{"compound": "SrYCuSeTe2", "space_group": "Cmcm", "system": "Br substituting for Te, 1 in 12", "method": "r²SCAN", "a-axis lattice constant [Å]": 4.263, "lattice constant b [Å]": 14.39, "lattice constant c [Å]": 10.79, "average distance from the impurity site to its closest neighbour [Å]": 3.005, "per-atom volume change ΔV/V0 [%]": -0.562}
{"compound": "RuRh2Co", "space_group": "P4/mmm", "method": "r²SCAN", "a-axis lattice constant [Å]": 2.676, "lattice constant c [Å]": 7.336}
{"compound": "TaVMo", "system": "(100) film, about 8 Å thick (on the ordered crystal's own axes)", "method": "PBEsol", "a-axis lattice constant [Å]": 3.123, "lattice constant b [Å]": 9.403, "average nearest-neighbor distance ⟨dNN⟩ [Å]": 2.570, "thickness excluding van der Waals radii [Å]": 6.080}
{"compound": "orthorhombic AlIn2ScN4", "space_group": "Amm2", "system": "scandium-site titanium, 1 out of 4", "method": "r²SCAN", "a-axis lattice constant [Å]": 3.389, "lattice constant b [Å]": 6.819, "lattice constant c [Å]": 9.558, "mean distance between the dopant and its 4 nearest neighbours [Å]": 1.940, "per-atom volume change ΔV/V0 [%]": -0.523}
{"compound": "In3AlP2Sb2", "space_group": "Pm", "system": "Cd substituting for In (site 3 of 3), 1 in 12", "method": "r²SCAN", "a-axis lattice constant [Å]": 6.145, "lattice constant b [Å]": 4.222, "lattice constant c [Å]": 8.727, "mean distance between the dopant and its 4 nearest neighbours [Å]": 2.723, "per-atom volume change ΔV/V0 [%]": -0.588}
{"compound": "trigonal Al3GaN2P2", "space_group": "P3m1", "method": "r²SCAN", "a-axis lattice constant [Å]": 3.503, "lattice constant c [Å]": 11.54}
{"compound": "InGa2P2Sb", "space_group": "Imm2", "method": "HSE06", "a-axis lattice constant [Å]": 4.092, "lattice constant b [Å]": 4.130, "lattice constant c [Å]": 17.57, "density ρ [g/cm3]": 4.898, "average nearest-neighbor distance ⟨dNN⟩ [Å]": 2.473, "shortest interatomic distance [Å]": 2.418}
{"compound": "alpha-WO3", "space_group": "P4/ncc", "system": "tungsten-site magnesium, 1 out of 8", "method": "r²SCAN", "remark": "doubtful: the cells may differ in a second way, such as a distortion that only some of them made, so their differences needn't come from the stated change", "a-axis lattice constant [Å]": 5.482, "lattice constant c [Å]": 7.525, "mean distance between the dopant and its 5 nearest neighbours [Å]": 1.988, "per-atom volume change ΔV/V0 [%]": 4.430}
{"compound": "Sr3Rh2Zn", "space_group": "R-3c", "method": "r²SCAN", "a-axis lattice constant [Å]": 8.785, "lattice constant c [Å]": 14.90}
{"compound": "SnGaF5", "space_group": "C2/c", "system": "Bi substituting for Sn, 1 in 4", "method": "PBEsol", "a-axis lattice constant [Å]": 8.593, "lattice constant b [Å]": 6.957, "lattice constant c [Å]": 7.404, "mean distance between the dopant and its 4 nearest neighbours [Å]": 2.294, "per-atom volume change ΔV/V0 [%]": -2.014}
{"compound": "orthorhombic HgLi2SiSe4", "space_group": "Pmn21", "method": "PBEsol", "a-axis lattice constant [Å]": 8.015, "lattice constant b [Å]": 7.081, "lattice constant c [Å]": 6.697, "density ρ [g/cm3]": 4.879, "average nearest-neighbor distance ⟨dNN⟩ [Å]": 2.378, "average distance between Li and its 4 nearest neighbours [Å]": 2.516}
{"compound": "monoclinic Ga2Ag2SeTe3", "space_group": "C2", "method": "r²SCAN", "a-axis lattice constant [Å]": 13.28, "lattice constant b [Å]": 6.325, "lattice constant c [Å]": 6.243}
{"compound": "orthorhombic-II HfO2", "system": "oxygen-site selenium (3-fold site), 1 out of 16", "method": "HSE06", "a-axis lattice constant [Å]": 5.787, "lattice constant b [Å]": 3.392, "lattice constant c [Å]": 6.474, "mean distance between the dopant and its 3 nearest neighbours [Å]": 2.538, "per-atom volume change ΔV/V0 [%]": 7.023}
{"compound": "rhombohedral Ga5Mg6N", "space_group": "R-3c", "system": "gallium-site silicon (10-fold site), 1 out of 10", "method": "r²SCAN", "a-axis lattice constant [Å]": 6.535, "lattice constant c [Å]": 34.48, "mean distance between the dopant and its 10 nearest neighbours [Å]": 2.793, "per-atom volume change ΔV/V0 [%]": -0.555}
{"compound": "trigonal Ti2NbSr3O9", "space_group": "P-3m1", "system": "oxygen-site sulfur (next to 2 Ti), 1 out of 27", "method": "r²SCAN", "a-axis lattice constant [Å]": 5.629, "lattice constant c [Å]": 6.906, "mean distance between the dopant and its 2 nearest neighbours [Å]": 2.301, "per-atom volume change ΔV/V0 [%]": 2.786}
{"compound": "trigonal IrPbKH6", "space_group": "P3m1", "system": "iridium-site tin, with 12.5% tin", "method": "r²SCAN", "a-axis lattice constant [Å]": 5.218, "lattice constant c [Å]": 5.255, "mean distance between the dopant and its 6 nearest neighbours [Å]": 1.877, "per-atom volume change ΔV/V0 [%]": 4.097}